DFT results

With harmonic transition-state theory on optB88-vdW//rev-vdW-DF2, we obtain for the decomposition of surface-bound CH3CH2OH to surface-bound CH3CHOH and H on Ru(0001) with 2.9 coadsorbed CH2CHCH2 per nm² (supercell area of 1.02 nm²) (remark: the same calculation in rev-vdW-DF2 missed its lab check on clean surfaces' barriers; any barrier to entering the layer is left out) a log₁₀ of the reaction probability per gas-surface collision at 300 °C, without blocking by the layer of -5.7.
Calculations on the decomposition of surface-bound MoCl4 to surface-bound MoCl3 and Cl on Mo(110) with 14.3 coadsorbed Al atoms per nm² (supercell area of 1.12 nm²) with harmonic transition-state theory on rev-vdW-DF2 (remark: this method missed its lab check on clean surfaces' barriers; may be too fast, as any rise to the separated fragments isn't counted; further bonds break past the saddle) yield a reactive sticking coefficient at 300 °C (log10) of 0.0.
With harmonic transition-state theory on rev-vdW-DF2, we obtain for the reaction Al(CH3)2Cl* → Al(CH3)2* + Cl* on Al/Ir-terminated IrAl(110) precovered with 9.8 F per nm² (1.02 nm² cell) (remark: this method missed its lab check on clean surfaces' barriers; the layer has a lower arrangement that the search missed; the saddle has no imaginary mode on a rigid slab; the surface itself rearranges; the layer rearranges into a higher form than its reference, and a lower one may exist; the search may have missed a lower arrangement of the layer; may include a further rebuilding of the surface; may be too fast, as any rise to the separated fragments isn't counted) a log₁₀ of the reaction probability per gas-surface collision at 300 °C, without blocking by the layer of 0.0.
With harmonic transition-state theory on RPBE//rev-vdW-DF2, we obtain for the reaction CoCp(CO)2* → Co(CO)2* + (Cp)* on Si-terminated CoSi2(111) precovered with 16.1 Si per nm² (1.49 nm² cell) (remark: DFT didn't follow the whole path; may be too fast, as any rise to the separated fragments isn't counted) a reactive sticking coefficient at 300 °C (log10) of -12.8.
With harmonic transition-state theory on r²SCAN+rVV10//rev-vdW-DF2, we obtain for CH3CH2I* → C2H5* + I* on Rh(111) with 1.3 hfac ligands per nm² preadsorbed (1.57 nm² cell, hfac: hexafluoroacetylacetonate) (remark: the same calculation in rev-vdW-DF2 missed its lab check on clean surfaces' barriers; any barrier to entering the layer is left out; the slab's lower magnetic state isn't used; further bonds break past the saddle) a log₁₀ of the reaction probability per gas-surface collision at 300 °C, without blocking by the layer of 0.0.
With harmonic transition-state theory on rev-vdW-DF2, we obtain for the reaction Ir(MeCp)(chd)* → Ir(MeCp)* + chd* on Ir(211) precovered with 7.7 NH per nm² (1.82 nm² cell, chd: 1,3-cyclohexadiene) (remark: this method missed its lab check on clean surfaces' barriers; the barrier may be far too high, as the path may not begin at the reactant's lowest pose; a lower path may have been missed; DFT didn't follow the whole path; may be too fast, as any rise to the separated fragments isn't counted) a log₁₀ of the reaction probability per gas-surface collision at 300 °C, without blocking by the layer of -7.2.
With harmonic transition-state theory on rev-vdW-DF2, we obtain for the reaction Co(tmeda)Cl2* → Co(CH3N(CH2)CH2CH2N(CH3)CH3)Cl2* + H* on Co/Si-terminated CoSi(100) precovered with 14.1 Si per nm² (1.56 nm² cell, tmeda: tetramethylethylenediamine) (remark: this method missed its lab check on clean surfaces' barriers; the surface itself rearranges; may be too fast, as any rise to the separated fragments isn't counted) a reactive sticking coefficient at 300 °C (log10) of -0.6.
Calculations on the reaction Mo((CH3)3CN)2(N(CH3)2)2* → Mo((CH3)3CN)2(N(CH3)2)* + N(CH3)2* on Si-terminated tetragonal MoSi2(112) precovered with 3.6 I per nm² (supercell area of 1.65 nm²) with harmonic transition-state theory on rev-vdW-DF2 (remark: this method missed its lab check on clean surfaces' barriers; any barrier to entering the layer is left out; no saddle was found on the path; may be too fast, as any rise to the separated fragments isn't counted) yield a log₁₀ of the reaction probability per gas-surface collision at 300 °C, without blocking by the layer of 0.0.
With harmonic transition-state theory on rev-vdW-DF2, we obtain for the reaction Ti(N(CH3)2)2Cl2* → Ti(N(CH3)2)2Cl* + Cl* on Si-terminated C54-TiSi2(111) precovered with 13.9 H per nm² (supercell area of 1.36 nm²) (remark: this method missed its lab check on clean surfaces' barriers; the surface itself rearranges; may include a further rebuilding of the surface; any barrier to entering the layer is left out; may be too fast, as any rise to the separated fragments isn't counted) a log₁₀ of the reaction probability per gas-surface collision at 300 °C, without blocking by the layer of -9.1.
With harmonic transition-state theory on RPBE//rev-vdW-DF2, we obtain for the reaction SiH3N(CH3)2* → SiH2N(CH3)2* + H* on Si-terminated IrSi(011) (axes b < a < c) precovered with 3.8 N(CH3)2 per nm² (supercell area of 1.57 nm²) (remark: the layer rearranges into a higher form than its reference, and a lower one may exist; any barrier to entering the layer is left out; may be too fast, as any rise to the separated fragments isn't counted) a log₁₀ of the reaction probability per gas-surface collision at 300 °C, without blocking by the layer of -24.2.
Calculations on the surface reaction AlH(CH3)2(ads) → Al(CH3)2(ads) + H(ads) on Al/Rh-terminated RhAl(110) with 15.8 Rh adatoms per nm² (supercell area of 1.01 nm²) with harmonic transition-state theory on rev-vdW-DF2 (remark: this method missed its lab check on clean surfaces' barriers) yield a reactive sticking coefficient at 300 °C (log10) of 0.0.
Calculations on the reaction Ru(C6H6)(chd)* → Ru(cyclo[CCHCHCHCHCH])(chd)* + H* on Al-terminated RuAl(100) precovered with 1.9 CH3CH(CH2)CH3 per nm² (1.61 nm² cell, chd: 1,3-cyclohexadiene) with harmonic transition-state theory on rev-vdW-DF2 (remark: this method missed its lab check on clean surfaces' barriers; the barrier may be too low, as DFT didn't follow the whole path; any barrier to entering the layer is left out; may be too fast, as any rise to the separated fragments isn't counted) yield a log₁₀ of the reaction probability per gas-surface collision at 300 °C, without blocking by the layer of -2.0.
With harmonic transition-state theory on rev-vdW-DF2, we obtain for Si2Cl6* dissociation into SiCl2SiCl3* and Cl* on Si-terminated NbSi2(10-12) with 5.2 preadsorbed Br atoms per nm² (supercell area of 1.53 nm²) (remark: this method missed its lab check on clean surfaces' barriers; DFT didn't follow the whole path; may be too fast, as any rise to the separated fragments isn't counted) a log₁₀ of the reaction probability per gas-surface collision at 300 °C, without blocking by the layer of -8.7.
With harmonic transition-state theory on r²SCAN+rVV10//rev-vdW-DF2, we obtain for the reaction SiHCl3* → SiCl3* + H* on Si-terminated TaSi2(10-12) precovered with 7.9 Cl per nm² (1.53 nm² cell) (remark: the same calculation in rev-vdW-DF2 missed its lab check on clean surfaces' barriers; the surface itself rearranges; counts from the reactant's rearranged layer; the top may be too high, as its layer is in a higher form than the reactant's; may include a further rebuilding of the surface; may be too fast, as any rise to the separated fragments isn't counted) a log₁₀ of the reaction probability per gas-surface collision at 300 °C, without blocking by the layer of -16.8.
Calculations on the reaction NiCp(NO)* → Ni(Cp)* + NO* on Ni/Si-terminated NiSi(111) precovered with 2.6 N(CH3)2 per nm² (supercell area of 1.16 nm²) with harmonic transition-state theory on rev-vdW-DF2 (remark: this method missed its lab check on clean surfaces' barriers; the layer rearranges into a higher form than its reference, and a lower one may exist; may be too fast, as any rise to the separated fragments isn't counted) yield a log₁₀ of the reaction probability per gas-surface collision at 300 °C, without blocking by the layer of 0.0.
With harmonic transition-state theory on RPBE//rev-vdW-DF2, we obtain for the reaction SiH2I2* → SiH2I* + I* on Ni-terminated δ-Ni2Si(100) (axes b < a < c) precovered with 5.7 I per nm² (1.05 nm² cell) (remark: a lower path, on which other bonds change too, may exist) a log₁₀ of the reaction probability per gas-surface collision at 300 °C, without blocking by the layer of -22.0.
With harmonic transition-state theory on optB88-vdW//rev-vdW-DF2, we obtain for MoO2Br2* dissociation into MoOBr2* and O* on Si-terminated Mo3Si(110) with 7.4 preadsorbed Br atoms per nm² (supercell area of 1.35 nm²) (remark: the same calculation in rev-vdW-DF2 missed its lab check on clean surfaces' barriers; the layer rearranges into a higher form than its reference, and a lower one may exist; any barrier to entering the layer is left out; no saddle, and the path may rise further; may be too fast, as any rise to the separated fragments isn't counted) a log₁₀ of the reaction probability per gas-surface collision at 300 °C, without blocking by the layer of -10.0.
With harmonic transition-state theory on r²SCAN+rVV10//rev-vdW-DF2, we obtain for the reaction AlH3(N(CH3)3)* → AlH3* + N(CH3)3* on Al-terminated Al3Ta(110) precovered with 17.9 Ta per nm² (supercell area of 1.4 nm²) (remark: the same calculation in rev-vdW-DF2 missed its lab check on clean surfaces' barriers; may be too fast, as any rise to the separated fragments isn't counted; further bonds break past the saddle) a reactive sticking coefficient at 300 °C (log10) of 0.0.
With harmonic transition-state theory on RPBE//rev-vdW-DF2, we obtain for the reaction Ni(tmeda)Cl2* → Ni(tmeda)Cl* + Cl* on Al/Ni-terminated NiAl(110) precovered with 21.9 Ni per nm² (1.64 nm² cell, tmeda: tetramethylethylenediamine) (remark: may include the slab's own magnetism; may be too fast, as any rise to the separated fragments isn't counted; may be bound too weakly, as this method favours another spin; further bonds break past the saddle) a reactive sticking coefficient at 300 °C (log10) of 0.0.
With harmonic transition-state theory on optB88-vdW//rev-vdW-DF2, we obtain for the reaction RuCl4* → RuCl3* + Cl* on Ru/Si-terminated CsCl-type RuSi(110) precovered with 4.1 I per nm² (0.97 nm² cell) (remark: the same calculation in rev-vdW-DF2 missed its lab check on clean surfaces' barriers; the saddle has no imaginary mode on a rigid slab; the layer rearranges into a higher form than its reference, and a lower one may exist; may be too fast, as any rise to the separated fragments isn't counted) a log₁₀ of the reaction probability per gas-surface collision at 300 °C, without blocking by the layer of 0.0.
Calculations on the reaction Al(CH3)2Cl* → Al(CH3)Cl* + CH3* on Al-terminated γ-TiAl(110) precovered with 6.6 I per nm² (supercell area of 1.37 nm²) with harmonic transition-state theory on RPBE//rev-vdW-DF2 (remark: the saddle has no imaginary mode on a rigid slab; the surface itself rearranges; the layer rearranges into a higher form than its reference, and a lower one may exist; may include a further rebuilding of the surface; may be too fast, as any rise to the separated fragments isn't counted) yield a log₁₀ of the reaction probability per gas-surface collision at 300 °C, without blocking by the layer of -35.0.